With G₀W₀@r2SCAN, we obtain for cubic Ca3Bi4O12 (Im-3m, cubic) a reduction in band dispersion at E_F by G₀W₀ corrections to r²SCAN of -8 %, an occupied quasiparticle bandwidth from one-shot GW on r2SCAN of 13.49 eV and a Z(E_F) from r2SCAN-based G0W0 of 0.676.
Calculations on ZrN (P63/mmc) with G₀W₀@r2SCAN yield a reduction in band dispersion at E_F by G₀W₀ corrections to r²SCAN of -2 %, an occupied quasiparticle bandwidth from one-shot GW on r2SCAN of 7.99 eV and a Z(E_F) from r2SCAN-based G0W0 of 0.725.
Calculations on In3Te2Se2 (R-3m) with G₀W₀@r2SCAN yield a reduction in band dispersion at E_F by G₀W₀ corrections to r²SCAN of -5 %, an occupied quasiparticle bandwidth from one-shot GW on r2SCAN of 7.16 eV and a Z(E_F) from r2SCAN-based G0W0 of 0.704.
With G₀W₀@r2SCAN, we obtain for monoclinic KTa2Te4 (C2/m, monoclinic) a reduction in band dispersion at E_F by G₀W₀ corrections to r²SCAN of -4 %, an occupied quasiparticle bandwidth from one-shot GW on r2SCAN of 5.73 eV and a Z(E_F) from r2SCAN-based G0W0 of 0.648.
With G₀W₀@r2SCAN, we obtain for cubic Cs2BiHgI6 (Fm-3m, cubic) a reduction in band dispersion at E_F by G₀W₀ corrections to r²SCAN of -5 %, an occupied quasiparticle bandwidth from one-shot GW on r2SCAN of 5.98 eV and a Z(E_F) from r2SCAN-based G0W0 of 0.685.
With G₀W₀@r2SCAN, we obtain for KNb4O5F (P4/mmm) a reduction in band dispersion at E_F by G₀W₀ corrections to r²SCAN of -2 %, an occupied quasiparticle bandwidth from one-shot GW on r2SCAN of 8.87 eV and a Z(E_F) from r2SCAN-based G0W0 of 0.634.
Calculations on GaTa4Te4Se4 (F-43m) with G₀W₀@r2SCAN yield a reduction in band dispersion at E_F by G₀W₀ corrections to r²SCAN of -7 %, an occupied quasiparticle bandwidth from one-shot GW on r2SCAN of 0.19 eV and a Z(E_F) from r2SCAN-based G0W0 of 0.647.
With G₀W₀@r2SCAN, we obtain for monoclinic TaS3 (P21/m) a reduction in band dispersion at E_F by G₀W₀ corrections to r²SCAN of -9 %, an occupied quasiparticle bandwidth from one-shot GW on r2SCAN of 8.04 eV and a Z(E_F) from r2SCAN-based G0W0 of 0.657.
With G₀W₀@r2SCAN, we obtain for trigonal LiSb4Se7 (P-3m1, trigonal) a reduction in band dispersion at E_F by G₀W₀ corrections to r²SCAN of -3 %, an occupied quasiparticle bandwidth from one-shot GW on r2SCAN of 6.04 eV and a Z(E_F) from r2SCAN-based G0W0 of 0.691.
With G₀W₀@r2SCAN, we obtain for Ba2Ta5O9 (P4/mmm) a reduction in band dispersion at E_F by G₀W₀ corrections to r²SCAN of -1 %, an occupied quasiparticle bandwidth from one-shot GW on r2SCAN of 10.16 eV and a Z(E_F) from r2SCAN-based G0W0 of 0.669.
With G₀W₀@r2SCAN, we obtain for hexagonal PbTaS2 (P63/mmc, hexagonal) a reduction in band dispersion at E_F by G₀W₀ corrections to r²SCAN of 0.00 %, an occupied quasiparticle bandwidth from one-shot GW on r2SCAN of 11.10 eV and a Z(E_F) from r2SCAN-based G0W0 of 0.696.
With G₀W₀@r2SCAN, we obtain for Li2YTa2O7 (I4/mmm) a reduction in band dispersion at E_F by G₀W₀ corrections to r²SCAN of -4 %, an occupied quasiparticle bandwidth from one-shot GW on r2SCAN of 1.69 eV and a Z(E_F) from r2SCAN-based G0W0 of 0.603.
Calculations on tetragonal Sn4Se4Br (I4/m, tetragonal) with G₀W₀@r2SCAN yield a reduction in band dispersion at E_F by G₀W₀ corrections to r²SCAN of -3 %, an occupied quasiparticle bandwidth from one-shot GW on r2SCAN of 8.04 eV and a Z(E_F) from r2SCAN-based G0W0 of 0.702.
With G₀W₀@r2SCAN, we obtain for cubic KBaTa2O6 (Fm-3m, cubic) a reduction in band dispersion at E_F by G₀W₀ corrections to r²SCAN of 5 %, an occupied quasiparticle bandwidth from one-shot GW on r2SCAN of 0.72 eV and a Z(E_F) from r2SCAN-based G0W0 of 0.66.
With G₀W₀@r2SCAN, we obtain for cubic perovskite BaBiO3 a reduction in band dispersion at E_F by G₀W₀ corrections to r²SCAN of -7 %, an occupied quasiparticle bandwidth from one-shot GW on r2SCAN of 14.38 eV and a Z(E_F) from r2SCAN-based G0W0 of 0.669.
With G₀W₀@r2SCAN, we obtain for trigonal InGe2SbTe5 (P3m1, trigonal) a reduction in band dispersion at E_F by G₀W₀ corrections to r²SCAN of -5 %, an occupied quasiparticle bandwidth from one-shot GW on r2SCAN of 10.01 eV and a Z(E_F) from r2SCAN-based G0W0 of 0.727.
Calculations on tetragonal KBaBi2O6 (I-42m, tetragonal) with G₀W₀@r2SCAN yield a reduction in band dispersion at E_F by G₀W₀ corrections to r²SCAN of -11 %, an occupied quasiparticle bandwidth from one-shot GW on r2SCAN of 14.54 eV and a Z(E_F) from r2SCAN-based G0W0 of 0.668.
With G₀W₀@r2SCAN, we obtain for Mo3Se4 (R-3) a reduction in band dispersion at E_F by G₀W₀ corrections to r²SCAN of 1 %, an occupied quasiparticle bandwidth from one-shot GW on r2SCAN of 5.69 eV and a Z(E_F) from r2SCAN-based G0W0 of 0.657.
Calculations on monoclinic Ba4Pb3BiO12 (P2/m, monoclinic) with G₀W₀@r2SCAN yield a reduction in band dispersion at E_F by G₀W₀ corrections to r²SCAN of -15 %, an occupied quasiparticle bandwidth from one-shot GW on r2SCAN of 11.52 eV and a Z(E_F) from r2SCAN-based G0W0 of 0.677.
Calculations on monoclinic Hg2SiF5 (P21/m, monoclinic) with G₀W₀@r2SCAN yield a reduction in band dispersion at E_F by G₀W₀ corrections to r²SCAN of -8 %, an occupied quasiparticle bandwidth from one-shot GW on r2SCAN of 12.88 eV and a Z(E_F) from r2SCAN-based G0W0 of 0.607.